DFT results

## Au4In3Sn3Sb2 (Cm), neutral Sn-on-Au antisite (next to 5 In and 3 Sb), 36-atom cell, from the pure elements
PBEsol results
formation energy: 1.1 eV

## Ba2Pt4InSn (P-3m1), neutral Pt vacancy (next to 3 In and 3 Pt), 32-atom cell, from the pure elements
r2SCAN results
formation energy: 0.8 eV

## Mg6LaCu2 (P4/mmm), neutral Mg vacancy (site 3 of 3), 72-atom cell, from the pure elements
SOGGA11 results
remark: doubtful: it includes the strain energy of another functional's geometry
formation energy: 0.7 eV

## strontium tin oxide SrSnO3 (C2221), neutral interstitial O, supercell size: 40 atoms, reference: pure elements
r2SCAN+D3(BJ) results
formation energy: 0.2 eV

## Mg5MnPt6 (Immm), neutral Pt-on-Mg antisite (site 3 of 3), 24-atom cell, from the pure elements
PBEsol results
formation energy: 1.3 eV

## W3MoSe6Te2 (Imm2), neutral antisite Mo on the W sublattice (next to 6 Se), supercell size: 24 atoms, reference: pure elements
HSE06 results
remark: doubtful: it includes the strain energy of another functional's geometry
formation energy: -0.4 eV

## intermetallic ZrPd6Bi (P4/mmm), neutral antisite Zr on the Pd sublattice (next to 8 Pd and 4 Zr), supercell size: 32 atoms, reference: pure elements
PBEsol results
formation energy: 1.2 eV

## intermetallic Ca3MgPd8 (Cm), neutral antisite Mg on the Pd sublattice (site 3 of 4), supercell size: 36 atoms, reference: pure elements
PBEsol results
formation energy: -0.1 eV